Computed values

InGaZnO₄ (amorphous, quench rate = 3 K/ps), O atom (bonded to 1 In, 1 Ga and 1 Zn; 3.30 Å from the defect) at an O vacancy holding one H (charge -1; as H on metal; the missing O was bonded to 2 In, 1 Ga and 1 Zn; nearest metals In at 1.3 Å, In at 2.1 Å, Ga at 2.3 Å, Zn at 2.7 Å and Ga at 3.4 Å) | HSE06 on r²SCAN geometries (remark: such values missed their lab check; a learned potential made the glass; metals trap two of the electrons, and in HSE06 such forms are almost never as stable as charge +1) | C_Q(¹⁷O) 4.56 MHz